Calculated properties

1. InGaZnO4 quenched into the amorphous state at 3 K ps⁻¹, O atom (bonded to 1 Ga and 2 Zn at 1.81 to 2.04 Å), pristine structure from quench run 5: r²SCAN with semicore states (remark: such values missed their lab check; a learned potential made the glass) C_Q(¹⁷O) 4.36 MHz